When a substitutional technetium impurity at the hafnium site in baddeleyite-type HfO2 (charge +1, spin 1, about C1 symmetry, nucleus: Tc with 7 O at 1.93 to 2.15 Å, part of the defect and with the most spin) is calculated with DD-PBE0 on HSE06 geometries (remark: transition-metal guests' couplings missed their lab check; the orbital term is left out, and may be large), the isotropic ⁹⁹Tc hyperfine coupling a is -338 MHz and the axial ⁹⁹Tc hyperfine coupling b (A∥ = a + 2b) is 39.0 MHz.
When Tc on Si's site in beta-Si3N4 (P63/m) (charge -2, spin 1/2, about C1 symmetry, nucleus: Tc with 5 N at 1.96 to 2.45 Å, part of the defect and with the most spin) is calculated with r2SCAN on HSE06 geometries (remark: transition-metal guests' couplings missed their lab check; the orbital term is left out, and may be large), the isotropic ⁹⁹Tc hyperfine coupling a is -260 MHz and the axial ⁹⁹Tc hyperfine coupling b (A∥ = a + 2b) is -96.7 MHz.
When the Tc_Ti defect in tetragonal strontium titanate (charge 0, spin 3/2, about C1 symmetry, nucleus: Tc with 6 O at 1.97 to 2.00 Å, part of the defect and with the most spin) is calculated with r2SCAN on HSE06 geometries (remark: transition-metal guests' couplings missed their lab check; some of the distortion may be the host's own; the orbital term is left out, and may be large), the isotropic ⁹⁹Tc hyperfine coupling a is -315 MHz and the axial ⁹⁹Tc hyperfine coupling b (A∥ = a + 2b) is 0.35 MHz.